First-principles data

Q: What does rev-vdW-DF2//r2SCAN+rVV10 give for the reaction B2H6(g) → BH3* + BH3(g) (dissociative adsorption) at two neighbouring atoms of a step's edge (bare Si and bare Si) on otherwise H-covered Si(001)-2×1 with unrebonded SB steps (4.73 nm² cell) (remark: r2SCAN+rVV10 missed its lab check on barriers; a spin crossing wasn't calculated; no saddle was found)?
A: The activation barrier relative to the adsorbed state is 1.04 eV and the overall activation energy, largest rise from any state to a later one, with desorption included is 1.04 eV.

Q: What does PBE0-D3(BJ) on r2SCAN+rVV10 geometries give for the reaction Si-O + H2O → Si-OH + H-O of one molecule with one Si-O bond in compacted SiO<sub>2</sub> glass (at one 1.62 Å bond picked as typical, with the attacked Si bonded to 4 O, and the leaving O to 2 Si at an angle of 137° to the bond) (remark: barely checked against measurements; the glass is a bond-switching model; other bonds change too; probably about 0.2 eV too low, to judge by coupled cluster on molecules; includes the molecule's move from another atom, where it may react more easily; the attacked bond doesn't fully break)?
A: The reaction barrier measured from the molecule's most stable state beside the bond is 2.03 eV.